Compound & Space group & Theory & Remark & Formation energy [eV/atom] \\
\hline
MgGaP & P4/nmm & LDA & - & -0.3 \\
Ti2Ta3VC4 & C2 & r²SCAN+SOC & - & -0.8 \\
Mo3Rh2Pt & No. 187 & r2SCAN & - & -0.1 \\
CaLaZnIn & No. 216 & AM05 & - & -0.4 \\
Fr2AgBiBr2Cl4 & No. 139 & r2SCAN & - & -1.5 \\
Ag5BiF8 & No. 12 & LDA & doubtful: it includes the strain energy of another functional's geometry & -1.3 \\
PdCo3GeSi3 & No. 146 & HSE06 & doubtful: it includes the strain energy of another functional's geometry & -0.2 \\
Ca3SrTaNbO9 & No. 156 & MACE-MPA-0 (machine-learned potential) & - & -3.0 \\
ZnInGaHfN4 & Pm & PET-OMAD-S (machine-learned potential) & - & -0.6 \\
AgZnVS2O2 & No. 5 & r2SCAN & - & -1.3 \\
CoCuSn8 & No. 21 & PBEsol & - & -0.1 \\
CdZnSeTe & No. 156 & PBEsol & - & -0.5 \\
PbAu2ZnGa & No. 156 & r2SCAN & doubtful: it relaxed to a cell whose proportions differ from the given one's by over 8% & -0.1 \\
MgYSn2 & No. 123 & r²SCAN-L & - & -0.5 \\
Ta4N3 & I4/mmm & PET-OMat-S (machine-learned potential) & - & -0.9 \\
CdHg4Zn3Te8 & R3m & r2SCAN & - & -0.4 \\